First-principles data

| Formula | Space group | System | Functional | Remark | Result |
|---|---|---|---|---|---|
| bare W(110) surface | - | reaction HfCp(NMe2)3 → Hf(C5H5)(NMe2)2* + NMe2* (HfCp(NMe2)3 = (cyclopentadienyl)tris(dimethylamido)hafnium) at a full inhibitor layer of methanethiol (bound by MeSH → CH3S* + ½ H2; 8.1 per nm²), 1.48 nm² cell, gas at 10 Pa | transition-state theory on rev-vdW-DF2//r2SCAN+rVV10 | not checked against measurements; a surface atom is drawn up, over an unknown barrier; from a constrained structure, not a true saddle; the final products' energy is unknown; with estimated vibrations | lg(r_net / s⁻¹) per site, competing pathways excluded, T = 150 °C -68.1; lg(r_net / s⁻¹) per site, competing pathways excluded, T = 250 °C -56.4; lg(r_net / s⁻¹) per site, competing pathways excluded, T = 350 °C -48.5 |
| MoCl5 adsorbed on bare Co(0001) | - | coverage 1.19 per nm², reacted: split into MoCl4 (on Co) and Cl (on Co), 1 Mo-Cl bond opened | r2SCAN+rVV10 | this method missed its lab check; other products may be lower | reactive adsorption energy relative to the gas-phase molecule (negative = exothermic) -5.34 eV |
| gas-phase dissociative ionization e⁻ + Te(OMe)2 → Te(OMe)⁺ + OCH3 + 2 e⁻ | - | - | PBE0-D3(BJ)//ωB97X-D3(BJ) | not checked against measurements | thermodynamic energy threshold E_thr at 0 K 10.49 eV |
| F-terminated amorphous Al2O3 (7.2 F nm⁻²) | - | surface F atom (bonded to Al; 0.5 Å below the surface's top heavy atom; one of 2 alike) | r2SCAN on r2SCAN+rVV10 geometries | one small patch, and a learned potential made the glass; the surface is metastable, as it has a lower form | Bader atomic charge q(F) in the electronic ground state -0.85 e; Bader charge on core-ionised F, counting the hole's positive charge 0.01 e; spread of the F 1s initial-state shifts across like atoms (highest minus lowest) 0.67 eV |
| HCl on an otherwise clean Pt(111) surface | - | coverage 0.94 per nm², intact | vdW-DF2 | the same calculation in r2SCAN+rVV10 missed its lab check; at best metastable, as a reacted form is lower in r2SCAN+rVV10 | adsorption energy (negative if bound) -0.20 eV |
| gas-phase reaction SiH3Cl → SiH2 + HCl | - | - | CCSD(T)//PBE0-D3(BJ) | - | reaction enthalpy at 298 K 309.2 kJ mol⁻¹ |
| non-crystalline InGaZnO4 | - | O atom (neighbours Ga at 1.87 Å (which has 4 O), Ga at 1.87 Å (4 O), In at 2.11 Å (5 O); 2.53 Å from the defect) at an O vacancy holding one H (charge +1; as H on metal; the missing O was bonded to 3 In and 1 Ga; nearest metals In at 2.1 Å, In at 2.2 Å, Ga at 2.3 Å, In at 2.3 Å and Ga at 3.3 Å) | LAK on r2SCAN geometries | such values missed their lab check; a learned potential made the glass | oxygen-17 quadrupolar coupling C_Q 5.97 MHz; quadrupolar asymmetry 0.11 |
| one Se atom interacting with a free-standing 1H-WS2 monolayer containing one V_S on its top face | - | at the transition state for passing through | r2SCAN+rVV10 | bonds of the sheet break open; the guest pulls one of the sheet's atoms from its place | height above the sheet's mid-plane -0.02 Å; Bader charge q on the Se atom -0.55 e; magnetic moment in the PAW sphere of Se 0.00 μB; smallest separation between the guest selenium and any tungsten atom of the host sheet 2.30 Å; maximum displacement magnitude u_max among sheet atoms 1.26 Å; strain energy of the sheet 8.65 eV |
| Al(EtCp)Cl2 adsorbed on Al/Ni-terminated NiAl(110) | - | - | rev-vdW-DF2 | - | zero-point energy change on adsorption (ΔZPE) -0.03 eV; Bader net charge Q_ads -0.27 e; work function change upon adsorption at one adsorbate per 1.64 nm² -0.22 eV; upper end of the adsorbate's harmonic vibrational spectrum 3132 cm-1 |
| wz-AlN:Zn,Si with 8.33% Zn and 8.33% Si as percentages of all cation sites | - | (0001) film at 0% biaxial strain, one quasi-random Al40Zn4Si4N48 cell, single domain | PBEsol | the same calculation in r2SCAN+rVV10 missed its lab check | effective thin-film piezoelectric coefficient d33,f (substrate-clamped, along the surface normal) 4.20 pm/V |
| alpha-gallium oxide | - | N replacing O (N_O), charge -1 | r²SCAN | - | N–Ga interatomic distance (2 closest Ga neighbours) 1.89 Å; harmonic nitrogen–gallium stretch constant for the 2 closest gallium atoms 12.1 eV/Å²; d(N–Ga) for the 3rd–4th nearest Ga atoms 1.97 Å; N–Ga stretching force constant for the 3rd to 4th nearest Ga atoms 7.3 eV/Å² |
| gaseous Sn(N(CH3)2)Cl3 | - | - | ωB97X-D3(BJ) | - | permanent dipole moment 2.91 D |
| reaction Ni(iPr-amd)2(g) + SiH2Cl2(g) → NiSi(s) + 2 CH3CH(CH3)NCCH2(g) + 2 CH3CN(g) + C2H2(g) + 4 H2(g) + 2 HCl(g) | - | iPr-amd: N,N'-diisopropylacetamidinate | ωB97M-V with measured sublimation enthalpies and rev-vdW-DF2's formation energy of the solid | this method missed its lab check | ΔHr at 298 K 7.97 eV |
| zinc blende Al0.67Sc0.33N with Lu on 16.7% of the cation sites | - | stress-free, one quasi-random Al24Sc16Lu8N48 cell | HSE06 on r2SCAN+rVV10 geometries | not checked against measurements | E − Ewz 156.3 meV per formula unit |
| a-SiO2 (4.1 OH/nm²) | - | reaction O-[C5H13O2Si]* + HfI4 → O-HfI3* + [C5H13O2Si]I at a full inhibitor layer of trimethoxy(propyl)silane (bound by Si(nPr)(OMe)3 + H* → SiC5H13O2* + CH4O; 2.8 per nm²), 1.45 nm² cell, gas at 10 Pa | transition-state theory on optB88-vdW//r2SCAN+rVV10 | not checked against measurements; a higher saddle may lie on the way; an unconfirmed saddle; one patch of a glass that a learned potential made; the slab has a lower form; with estimated vibrations | log10 of the rate constant from the adsorbed state in s⁻¹ at 250 °C -16.2 |
| gaseous SiCl3(SH)⁻ | - | doublet, anion of: trichloro(sulfanyl)silane | ωB97X-D3(BJ) | - | shortest central atom–ligand distance d(Si–Cl) 2.117 Å; largest Si–Cl separation between centre and ligand 2.277 Å; internuclear separation R(Si–S) 2.166 Å; smallest angle subtended at silicon by two bonded chlorine atoms 96 °; maximum Cl–Si–Cl valence angle 161 °; θ_min(Cl–Si–S) 92 ° |
| dissociative ionization of gaseous Si5H12 by electron impact to give Si(SiH3)3 + SiH3⁺ + 2 e⁻ | - | - | ωB97M-V//ωB97X-D3(BJ) | not checked against measurements | thermodynamic energy threshold E_thr at 0 K 11.14 eV |
| O loss from ReO(OH)⁺ to give Re(OH)⁺ in the gas phase | - | - | ωB97M-V//ωB97X-D3(BJ) | not checked against measurements | dissociation energy at 0 K 5.92 eV |
| N in place of one Ru atom 3.9 Å below the stepped Ru(10-15) surface | - | N relaxes off the site | RPBE on rescaled rev-vdW-DF2 geometries | the same calculation in rev-vdW-DF2 missed its lab check on pure metals | ΔE for host + NH3(g) → host with N in place of one Ru + 3/2 H2(g) + Ru(s) 3.87 eV |
| monoclinic hafnium oxide | P21/c, monoclinic | complex of Ti replacing Hf and the O self-interstitial (Ti_Hf–O_i), in its lowest form at each charge | HSE06 | not checked against measurements | lowest principal elastic dipole moment at charge 0 (positive sign: defect expands the lattice) -7.9 eV; middle principal value of the elastic dipole tensor Pij at q = 0 (positive = expands the crystal) -3.0 eV; largest principal value of the elastic dipole tensor in charge state 0 (positive for lattice expansion) -1.0 eV |
| neutral Ar atom interacting with a neutral Mn atom in vacuum | - | lowest electronic state found, head-on collision, by centre-of-mass energy | scalar-relativistic r2SCAN | not checked against measurements | classical turning point at 1000 eV 0.4804 Å; classical turning point at 3000 eV 0.3212 Å |
| Cl dopant at the O site of amorphous In-Ga-O with cation ratio In:Ga = 1:5 | - | charge +1, as a chloride ion, with Cl bonded to Ga at 2.39 Å, Ga at 2.40 Å, Ga at 2.41 Å | r²SCAN | a learned potential made the glass | maximum harmonic wavenumber ν̃_max of the defect atoms, host held fixed 316 cm-1; net Bader charge of that chlorine atom -0.66 e |
| elementary step CH3CH(CH3)NC(CH3)O* + O* → CH3C(CH3)NC(CH3)O* + OH* on Cu(111) | - | - | harmonic transition-state theory on RPBE//rev-vdW-DF2 | - | log10 of the forward rate coefficient in s⁻¹ per surface site at 200 °C, for unit coverages of the reactants 5.6; log10 of the forward rate coefficient in s⁻¹ per surface site at 300 °C, for unit coverages of the reactants 6.9; log10 of the forward rate coefficient in s⁻¹ per surface site at 400 °C, for unit coverages of the reactants 7.8; log10 of the reverse rate coefficient in s⁻¹ per surface site at 300 °C, for unit coverages of the reacting species 11.4 |
| gas-phase reaction Al(CH3CH(CH3)O)(CH3)2 → Al(CH3)3 + CH3CHO | - | - | transition-state theory on PBE0-D3(BJ) with Lindemann falloff | the same calculation in ωB97M-V missed its lab check on main-group rates; the saddle lies below the separated products | log10 k (s⁻¹) at 300 °C in 100 Pa N2 -1.3 |